Computed values

Ti2Au4N [P-3m1], spin polarization neglected
functional: r2SCAN
density: 13.93 g/cm3
cohesion energy: 4.69 eV atom⁻¹
D(E_F): 0.494 per eV per atom

NdYMg6 [P-43m], interstitial H
functional: BEEF-vdW
remark: 4f moments left out
single-atom hydrogen binding energy in the host: 0.82 eV
lattice volume expansion due to a single hydrogen interstitial: 1.3 Å3
change in total magnetic moment of the cell on adding one H atom: 0.00 Bohr magnetons

ScGeS3 [R-3]
functional: r2SCAN
formation energy: -1.23 eV atom⁻¹

Sc2Hf5Nb3C10 [C2/m]
functional: r2SCAN
incompressibility: 247 GPa

α-Sr2V2O7 [P-1]
functional: r2SCAN
G-modulus: 25 GPa
tensile modulus: 67 GPa

BaInGeF (001) surface [P4/nmm]
functional: r2SCAN+rVV10
surface energy per unit area: 0.86 J/m2

Ba3In2Sn2Cl2 [P6_3/mmc]
functional: r2SCAN+rVV10
net spin moment: 0.00 μ_B/atom

Ta4CN3 (10-10) surface [P6_3/mmc]
functional: PBEsol
surface energy per unit area: 2.91 J/m2